{"compound": "ScAlO3", "space_group": "R3", "system": "R3 order with 62% unlike pairs", "method": "LAK", "remark": "doubtful: it includes the strain energy of another functional's geometry", "energy measured from that of the R32 ordering with an unlike-pair fraction of 75% [meV per atom]": 1.902}
{"compound": "InAlO3", "space_group": "R32", "system": "ordered R32 structure with 12% unlike-atom pairs", "method": "SevenNet-0+D3(BJ) (machine-learned potential)", "energy measured from that of the R32 ordering with an unlike-pair fraction of 75% [meV per atom]": 3.896}